DFT results

Langmuir–Hinshelwood step RhCl(CO)2* + SiI3* → Rh(CO)2* + SiClI3* on the Si termination of RhSi(011) (structure type MnP, lattice constants b < a < c) by rev-vdW-DF2 (remark: a reactant or product has no intact minimum; further bonds break past the saddle) => Rh-Cl bond length in the transition state (breaking bond) 2.83 Å, r(Cl···Si) of the newly forming bond in the transition structure 2.58 Å, ν_imag of the transition state (magnitude, slab frozen) 113 cm-1, net adsorbate charge at the transition state from Bader analysis -1.00 e
the reaction Al(CH3CH(CH2)CH3)2* + RhCl3* → Al(CH3CH(CH2)CH3)2Cl* + RhCl2* on Al/Rh-terminated RhAl(110) by rev-vdW-DF2 => Rh-Cl bond length in the transition state (breaking bond) 2.73 Å, r(Al···Cl) of the newly forming bond in the transition structure 3.38 Å, ν_imag of the transition state (magnitude, slab frozen) 80 cm-1, net adsorbate charge at the transition state from Bader analysis -1.14 e, ΔZPE‡ (forward) 0.06 eV
RhCl(CO)(ads) → Rh(CO)(ads) + Cl(ads) on the Rh(211) surface by rev-vdW-DF2 => Rh-Cl bond length in the transition state (breaking bond) 2.56 Å, ν_imag of the transition state (magnitude, slab frozen) 36 cm-1, net adsorbate charge at the transition state from Bader analysis -0.33 e, ΔZPE‡ (forward) 0.00 eV